Simulation summary

| crystal | case | functional | remark | result |
|---|---|---|---|---|
| amorphous HfO2 surface with an OH density of 6.7 nm⁻² | reaction O-H* + Y(MeCp)3 → O-Y(MeCp)2* + MeCpH (Y(MeCp)3 = tris(methylcyclopentadienyl)yttrium) at a full inhibitor layer of butanethiol (bound by BuSH + OH* → C4H9S* + H2O; 3.3 per nm²), less one molecule per cell,, 1.19 nm² cell, gas at 10 Pa | transition-state theory on HSE06-D3(BJ)//r2SCAN+rVV10 | not checked against measurements; an unconfirmed saddle; one patch of a glass that a learned potential made; the separated products may be too high; with estimated vibrations | log10 of the net rate per site in s⁻¹, ignoring competing reactions (150 °C) 2.6; log10 of the net rate per site in s⁻¹, ignoring competing reactions (250 °C) 2.7; log10 of the net rate per site in s⁻¹, ignoring competing reactions (350 °C) 1.9 |
| clean TiN(100) | reaction [C4H10N]* + Mo(CO)6 → [C4H10N]Mo(CO)5* + CO at a full inhibitor layer of butylamine (bound by BuNH2 → C4H10N* + ½ H2; 5.6 per nm²), 1.78 nm² cell, gas at 10 Pa | transition-state theory on r2SCAN+rVV10 | not checked against measurements; from a constrained structure, not a true saddle; its electronic state is in doubt; the final products' energy is unknown; with estimated vibrations | log10 of the net rate per site in s⁻¹, ignoring competing reactions (150 °C) -41.8; log10 of the net rate per site in s⁻¹, ignoring competing reactions (250 °C) -34.2; log10 of the net rate per site in s⁻¹, ignoring competing reactions (350 °C) -29.0 |
| amorphous Al2O3 surface with an OH density of 7.2 nm⁻² | reaction O-H* + Ru(acac)2(CO)2 → O-Ru(acac)(CO)2* + Hacac (Ru(acac)2(CO)2 = bis(acetylacetonato)dicarbonylruthenium), 2.22 nm² cell, gas at 10 Pa | transition-state theory on ωB97M-V//r2SCAN+rVV10 | r2SCAN+rVV10 missed its lab check on sticking probabilities; one patch of a glass that a learned potential made; the slab has a lower form | log10 of the net rate per site in s⁻¹, ignoring competing reactions (150 °C) -10.1; log10 of the net rate per site in s⁻¹, ignoring competing reactions (250 °C) -7.4; log10 of the net rate per site in s⁻¹, ignoring competing reactions (350 °C) -6.1; log10 of the net rate per site in s⁻¹, ignoring competing reactions (450 °C) -5.3 |
| a-MoO3 with 4.1 OH/nm² (Mo native oxide model) | reaction C4H12NOSi* + H2O → C4H13NOSi + OH* at a full inhibitor layer of bis(dimethylamino)dimethylsilane (bound by SiMe2(NMe2)2 + H* → SiC4H12N* + C2H7N; 2.0 per nm²), 1.46 nm² cell, gas at 10 Pa | transition-state theory on optB88-vdW//r2SCAN+rVV10 | r2SCAN+rVV10 missed its lab check on layers' densities and losses; from a constrained structure, not a true saddle; one patch of a glass that a learned potential made; with estimated vibrations | log10 of the net rate per site in s⁻¹, ignoring competing reactions (150 °C) -4.9; log10 of the net rate per site in s⁻¹, ignoring competing reactions (250 °C) -3.2; log10 of the net rate per site in s⁻¹, ignoring competing reactions (350 °C) -2.1; log10 of the net rate per site in s⁻¹, ignoring competing reactions (450 °C) -1.3 |
| clean (110) facet of Mo | reaction C5H14NSi* → CH2* + C4H12NSi* at a full inhibitor layer of (dimethylamino)trimethylsilane (bound by SiMe3(NMe2) → SiC5H14N* + ½ H2; 2.0 per nm²), 1.54 nm² cell | transition-state theory on rev-vdW-DF2//r2SCAN+rVV10 | r2SCAN+rVV10 missed its lab check on layers' densities and losses; faster ways of decomposing weren't searched; the product can fall back, so it assumes a further step that takes 1 s; the products may lie far above their lowest places; with estimated vibrations | log10 of the net rate per site in s⁻¹, ignoring competing reactions (150 °C) 3.1; log10 of the net rate per site in s⁻¹, ignoring competing reactions (250 °C) 2.3; log10 of the net rate per site in s⁻¹, ignoring competing reactions (350 °C) 1.8; log10 of the net rate per site in s⁻¹, ignoring competing reactions (450 °C) 1.4 |
| clean (110) facet of W | reaction [C5H14NSi]* + ZrCp(NMe2)3 → NMe2* + [C5H14NSi]Zr(C5H5)(NMe2)2* (ZrCp(NMe2)3 = (cyclopentadienyl)tris(dimethylamido)zirconium) at a full inhibitor layer of (dimethylamino)trimethylsilane (bound by SiMe3(NMe2) → SiC5H14N* + ½ H2; 2.0 per nm²), 1.48 nm² cell, gas at 10 Pa | transition-state theory on rev-vdW-DF2//r2SCAN+rVV10 | not checked against measurements; from a constrained structure, not a true saddle; the final products' energy is unknown; with estimated vibrations | log10 of the net rate per site in s⁻¹, ignoring competing reactions (150 °C) -36.4; log10 of the net rate per site in s⁻¹, ignoring competing reactions (250 °C) -30.8; log10 of the net rate per site in s⁻¹, ignoring competing reactions (350 °C) -27.0 |
| bare Cu(111) | reaction AlEt3 → C6H14Al* + H* (by C-H scission; AlEt3 = triethylaluminium) at a full inhibitor layer of aniline (bound by aniline → C6H6N* + ½ H2; 5.4 per nm²), less one molecule per cell,, 1.48 nm² cell, gas at 10 Pa | transition-state theory on optB88-vdW//r2SCAN+rVV10 | not checked against measurements; assumes that the H is carried off; with estimated vibrations | log10 of the net rate per site in s⁻¹, ignoring competing reactions (150 °C) -4.9; log10 of the net rate per site in s⁻¹, ignoring competing reactions (250 °C) -4.2; log10 of the net rate per site in s⁻¹, ignoring competing reactions (350 °C) -3.6 |
| bare Ru(0001) | reaction Ru(tmm)(CO)3 → C7H5O3Ru* + H* (by C-H scission; Ru(tmm)(CO)3 = tricarbonyl(trimethylenemethane)ruthenium) at a full inhibitor layer of butanoic acid (bound by nPrCOOH → C4H7O2* + ½ H2; 6.3 per nm²), less one molecule per cell,, 1.57 nm² cell, gas at 10 Pa | transition-state theory on r2SCAN+rVV10 | not checked against measurements; assumes that the H is carried off; from a constrained structure, not a true saddle; the inhibitors move aside, over an unknown barrier; the top may be a constrained point on the way into the layer; with estimated vibrations | log10 of the net rate per site in s⁻¹, ignoring competing reactions (150 °C) -21.0; log10 of the net rate per site in s⁻¹, ignoring competing reactions (250 °C) -17.3; log10 of the net rate per site in s⁻¹, ignoring competing reactions (350 °C) -14.7 |
| hydroxylated h-La2O3(0001) with 10.0 OH nm⁻² | reaction MoO2Cl2 → MoO2Cl* + Cl* at a full inhibitor layer of butanethiol (bound by BuSH + OH* → C4H9S* + H2O; 5.8 per nm²), 1.20 nm² cell, gas at 10 Pa | transition-state theory on rev-vdW-DF2//r2SCAN+rVV10 | not checked against measurements; from a constrained structure, not a true saddle; includes a rearrangement of the surface; other bonds change too; the product can fall back, so it assumes a further step that takes 1 s; the slab has a lower form; the surface has many forms, and lower ones may exist; with estimated vibrations | log10 of the net rate per site in s⁻¹, ignoring competing reactions (250 °C) -27.1; log10 of the net rate per site in s⁻¹, ignoring competing reactions (400 °C) -24.2; log10 of the net rate per site in s⁻¹, ignoring competing reactions (550 °C) -22.5 |
| uncovered cubic TaN(100) in a distorted form | reaction MoCl5 → MoCl4* + Cl* at a full inhibitor layer of pyridine (bound by pyridine → C5H4N* + ½ H2; 5.2 per nm²), 1.54 nm² cell, gas at 10 Pa | transition-state theory on rev-vdW-DF2//r2SCAN+rVV10 | not checked against measurements; a product has no bond to the surface, and might desorb; each molecule is taken to wait as the bound ion; from a constrained structure, not a true saddle; its electronic state is in doubt; the adsorbed precursor is ionized, so this holds only at about one per cell; the ideal slab's distortion is peculiar to this cell; the product can fall back, so it assumes a further step that takes 1 s; the reference layer relaxed to a lower form; with estimated vibrations | log10 of the net rate per site in s⁻¹, ignoring competing reactions (250 °C) -13.7; log10 of the net rate per site in s⁻¹, ignoring competing reactions (400 °C) -11.3; log10 of the net rate per site in s⁻¹, ignoring competing reactions (550 °C) -10.9 |
| Si0.5Ge0.5(100), with OH on each dimer's Si and H on its Ge, on alternate sides of the row | reaction HfCl4 → HfCl3* + Cl* (opening one of the surface's Si-Si bonds), 1.22 nm² cell, gas at 10 Pa | transition-state theory on rev-vdW-DF2//r2SCAN+rVV10 | this method missed its lab check on sticking probabilities; a lower path may exist; one random arrangement of the alloy; the product can fall back, so it assumes a further step that takes 1 s; with estimated vibrations | log10 of the net rate per site in s⁻¹, ignoring competing reactions (150 °C) -29.1; log10 of the net rate per site in s⁻¹, ignoring competing reactions (250 °C) -26.1; log10 of the net rate per site in s⁻¹, ignoring competing reactions (350 °C) -24.1; log10 of the net rate per site in s⁻¹, ignoring competing reactions (450 °C) -22.6 |
| amorphous Si3N4 surface with 4.3 NH2 nm⁻² and 4.3 NH nm⁻² | reaction [C9H21NO3Si]H* + HfCl4 → [C9H21NO3Si]HfCl3* + HCl at a full inhibitor layer of (3-aminopropyl)triethoxysilane (bound by APTES → SiC9H22NO3* + H*; 1.7 per nm²), 1.16 nm² cell, gas at 10 Pa | transition-state theory on rev-vdW-DF2//r2SCAN+rVV10 | not checked against measurements; from a constrained structure, not a true saddle; its edge-sharing tetrahedra may be unusually reactive; one patch of a glass that a learned potential made; the products lie above the transition state; the reference layer relaxed to a lower form; the slab has a lower form; with estimated vibrations | log10 of the net rate per site in s⁻¹, ignoring competing reactions (150 °C) -6.2; log10 of the net rate per site in s⁻¹, ignoring competing reactions (250 °C) -2.5; log10 of the net rate per site in s⁻¹, ignoring competing reactions (350 °C) -0.3 |
| a-Si2N2O with NH2, OH and NH surface densities of 1.7, 3.4 and 3.4 nm⁻² | reaction Mo(PhEt)2 → Mo(PhEt)* + PhEt (Mo(PhEt)2 = bis(ethylbenzene)molybdenum), 1.18 nm² cell, gas at 10 Pa | transition-state theory on HSE06-D3(BJ)//r2SCAN+rVV10 | r2SCAN+rVV10 missed its lab check on sticking probabilities; a lower path may exist; a spin crossing wasn't calculated; a structure isn't fully relaxed; crowded by its periodic images; its edge-sharing tetrahedra may be unusually reactive; its electronic state is in doubt; one patch of a glass that a learned potential made; the adsorbed product is no minimum; the products lie above the transition state; the saddle may be that of another motion; the slab has a lower form; with estimated vibrations | log10 of the net rate per site in s⁻¹, ignoring competing reactions (150 °C) -26.1; log10 of the net rate per site in s⁻¹, ignoring competing reactions (250 °C) -21.5; log10 of the net rate per site in s⁻¹, ignoring competing reactions (350 °C) -18.4; log10 of the net rate per site in s⁻¹, ignoring competing reactions (450 °C) -16.1 |
| clean (001) surface of C54-type TiSi2 | reaction [C2H5O]* + MoCl5 → Cl* + [C2H5O]MoCl4 at a full inhibitor layer of ethanol (bound by EtOH → C2H5O* + H*; 5.1 per nm²), 1.57 nm² cell, gas at 10 Pa | transition-state theory on r2SCAN+rVV10 | not checked against measurements; an unconfirmed saddle; the adsorbed precursor is ionized, so this holds only at about one per cell; the separated products may be too high; the slab has a lower form; with estimated vibrations | log10 of the net rate per site in s⁻¹, ignoring competing reactions (250 °C) 2.7; log10 of the net rate per site in s⁻¹, ignoring competing reactions (400 °C) 2.1; log10 of the net rate per site in s⁻¹, ignoring competing reactions (550 °C) 1.3 |
| disordered RuO2 layer on Ru(0001), with 3.8 OH per nm² (a model of ruthenium's native oxide) | reaction O-H* + RuCp2 → O-Ru(C5H5)* + CpH (RuCp2 = bis(cyclopentadienyl)ruthenium), 1.57 nm² cell, gas at 10 Pa | transition-state theory on optB88-vdW//r2SCAN+rVV10 | r2SCAN+rVV10 missed its lab check on sticking probabilities; its electronic state is in doubt; one patch of a glass that a learned potential made | log10 of the net rate per site in s⁻¹, ignoring competing reactions (150 °C) -3.2; log10 of the net rate per site in s⁻¹, ignoring competing reactions (250 °C) -2.4; log10 of the net rate per site in s⁻¹, ignoring competing reactions (350 °C) -1.9; log10 of the net rate per site in s⁻¹, ignoring competing reactions (450 °C) -1.6 |
| bare Co(0001) | reaction CoCp(CO)2 → Co(C5H5)(CO)* + CO* (CoCp(CO)2 = dicarbonyl(cyclopentadienyl)cobalt) at a full inhibitor layer of (dimethylamino)trimethylsilane (bound by SiMe3(NMe2) → SiC5H14N* + ½ H2; 2.0 per nm²), less one molecule per cell,, 1.47 nm² cell, gas at 10 Pa | transition-state theory on optB88-vdW//r2SCAN+rVV10 | not checked against measurements; the product can fall back, so it assumes a further step that takes 1 s; with estimated vibrations | log10 of the net rate per site in s⁻¹, ignoring competing reactions (150 °C) 3.2; log10 of the net rate per site in s⁻¹, ignoring competing reactions (250 °C) 2.7; log10 of the net rate per site in s⁻¹, ignoring competing reactions (350 °C) 2.3 |
| amorphous SiO2 with 4.1 OH per nm² | reaction O-H* + Ni(dmap)2 → O-Ni(dmap)* + Hdmap (Ni(dmap)2 = bis(1-dimethylamino-2-propoxo)nickel), 1.45 nm² cell, gas at 10 Pa | transition-state theory on r2SCAN+rVV10 | this method missed its lab check on sticking probabilities; a spin crossing wasn't calculated; a structure isn't fully relaxed; an unconfirmed saddle; its electronic state is in doubt; one patch of a glass that a learned potential made; the path was followed in a higher electronic state; the slab has a lower form; with estimated vibrations | log10 of the net rate per site in s⁻¹, ignoring competing reactions (150 °C) 1.1; log10 of the net rate per site in s⁻¹, ignoring competing reactions (250 °C) 4.0; log10 of the net rate per site in s⁻¹, ignoring competing reactions (350 °C) 4.1; log10 of the net rate per site in s⁻¹, ignoring competing reactions (450 °C) 4.0 |
| clean TiC(100) | reaction Hf(NMe2)4 → C8H23HfN4* + H* (by C-H scission; Hf(NMe2)4 = tetrakis(dimethylamido)hafnium) at a full inhibitor layer of butanethiol (bound by BuSH → C4H9S* + H*; 2.5 per nm²), less one molecule per cell,, 1.21 nm² cell, gas at 10 Pa | transition-state theory on r2SCAN+rVV10 | not checked against measurements; crowded by its periodic images; the product can fall back, so it assumes a further step that takes 1 s; with estimated vibrations | log10 of the net rate per site in s⁻¹, ignoring competing reactions (150 °C) -26.3; log10 of the net rate per site in s⁻¹, ignoring competing reactions (250 °C) -21.3; log10 of the net rate per site in s⁻¹, ignoring competing reactions (350 °C) -19.5 |
| Si(100)-(2×1), with one H on each dimer atom, carrying the product of Mo(cht)(CO)3 → Mo(cht)(CO)2* + CO | reaction Mo(cht)(CO)2* + H2 → Mo(cht)(CO)(H2)* + CO, 1.18 nm² cell, gas at 10 Pa | transition-state theory on r2SCAN+rVV10 | not checked against measurements; the saddle may be that of another motion; with estimated vibrations | log10 of the net rate per site in s⁻¹, ignoring competing reactions (150 °C) -16.0; log10 of the net rate per site in s⁻¹, ignoring competing reactions (250 °C) -11.9; log10 of the net rate per site in s⁻¹, ignoring competing reactions (350 °C) -9.1; log10 of the net rate per site in s⁻¹, ignoring competing reactions (450 °C) -7.0 |
| hydroxylated wurtzite ZnO(0001), with 5.6 bridging OH per nm² | reaction O-H* + Hf(NMe2)4 → O-Hf(NMe2)3* + HNMe2 (Hf(NMe2)4 = tetrakis(dimethylamido)hafnium) at a full inhibitor layer of (dimethylamino)trimethylsilane (bound by SiMe3(NMe2) + H* → SiC3H9* + C2H7N; 2.8 per nm²), less one molecule per cell,, 1.44 nm² cell, gas at 10 Pa | transition-state theory on optB88-vdW//r2SCAN+rVV10 | not checked against measurements; other bonds change too; the polar slab has an unscreened field; with estimated vibrations | log10 of the net rate per site in s⁻¹, ignoring competing reactions (150 °C) 4.1; log10 of the net rate per site in s⁻¹, ignoring competing reactions (250 °C) 3.4; log10 of the net rate per site in s⁻¹, ignoring competing reactions (350 °C) 1.7 |
| clean (111) facet of Rh | reaction HfCl4 → HfCl3* + Cl* at a full inhibitor layer of butanethiol (bound by BuSH → C4H9S* + ½ H2; 7.0 per nm²), less one molecule per cell,, 0.99 nm² cell, gas at 10 Pa | transition-state theory on optB88-vdW//r2SCAN+rVV10 | not checked against measurements; from a constrained structure, not a true saddle; its electronic state is in doubt; r2SCAN+rVV10's magnetism here may be an artefact; the final products' energy is unknown; the inhibitors move aside, over an unknown barrier; the reference layer relaxed to a lower form; the top may be a constrained point on the way into the layer; with estimated vibrations | log10 of the net rate per site in s⁻¹, ignoring competing reactions (150 °C) -36.2; log10 of the net rate per site in s⁻¹, ignoring competing reactions (250 °C) -29.3; log10 of the net rate per site in s⁻¹, ignoring competing reactions (350 °C) -24.6 |
| (0001) surface of wurtzite CoO bearing 5.7 bridging OH groups per square nanometre, representing cobalt native oxide | reaction O-H* + Ru(tmm)(CO)3 → O-Ru(CO)3(tmm·H)* (Ru(tmm)(CO)3 = tricarbonyl(trimethylenemethane)ruthenium) at a full inhibitor layer of butanethiol (bound by BuSH + OH* → C4H9S* + H2O; 5.7 per nm²), less one molecule per cell,, 1.40 nm² cell, gas at 10 Pa | transition-state theory on optB88-vdW//r2SCAN+rVV10 | not checked against measurements; a higher saddle may lie on the way; from a constrained structure, not a true saddle; other bonds change too; this method nearly closes the oxide's gap; with estimated vibrations | log10 of the net rate per site in s⁻¹, ignoring competing reactions (150 °C) -31.6; log10 of the net rate per site in s⁻¹, ignoring competing reactions (250 °C) -25.7; log10 of the net rate per site in s⁻¹, ignoring competing reactions (350 °C) -22.2 |
| Cu2O(100) with 5.6 bridging OH/nm² (model of native copper oxide) | reaction O-[C6H11]* + Ru(EtCp)2 → O-Ru(EtCp)* + [C6H11]EtCp (Ru(EtCp)2 = bis(ethylcyclopentadienyl)ruthenium) at a full inhibitor layer of 3-hexyne (bound by hexyne + H* → C6H11*; 2.8 per nm²), 1.43 nm² cell, gas at 10 Pa | transition-state theory on r2SCAN+rVV10 | not checked against measurements; from a constrained structure, not a true saddle; the final products' energy is unknown; with estimated vibrations | log10 of the net rate per site in s⁻¹, ignoring competing reactions (150 °C) -51.4; log10 of the net rate per site in s⁻¹, ignoring competing reactions (250 °C) -41.6; log10 of the net rate per site in s⁻¹, ignoring competing reactions (350 °C) -35.0 |
| clean NiAl(110) | reaction Hf(NEtMe)4 → Hf(NEtMe)3* + NEtMe* (Hf(NEtMe)4 = tetrakis(ethylmethylamido)hafnium), 0.92 nm² cell, gas at 10 Pa | transition-state theory on optB88-vdW//r2SCAN+rVV10 | r2SCAN+rVV10 missed its lab check on sticking probabilities; crowded by its periodic images; the product can fall back, so it assumes a further step that takes 1 s | log10 of the net rate per site in s⁻¹, ignoring competing reactions (150 °C) -4.8; log10 of the net rate per site in s⁻¹, ignoring competing reactions (250 °C) -3.7; log10 of the net rate per site in s⁻¹, ignoring competing reactions (350 °C) -4.9; log10 of the net rate per site in s⁻¹, ignoring competing reactions (450 °C) -6.8 |
| bare Pt(111) | reaction Hf(MeCp)2Me(OMe) → C14H19HfO* + H* (by C-H scission; Hf(MeCp)2Me(OMe) = methoxo(methyl)bis(methylcyclopentadienyl)hafnium), 1.07 nm² cell, gas at 10 Pa | transition-state theory on optB88-vdW//r2SCAN+rVV10 | r2SCAN+rVV10 missed its lab check on sticking probabilities; assumes that the H is carried off; its electronic state is in doubt; with estimated vibrations | log10 of the net rate per site in s⁻¹, ignoring competing reactions (150 °C) 1.4; log10 of the net rate per site in s⁻¹, ignoring competing reactions (250 °C) 3.5; log10 of the net rate per site in s⁻¹, ignoring competing reactions (350 °C) 3.9; log10 of the net rate per site in s⁻¹, ignoring competing reactions (450 °C) 3.6 |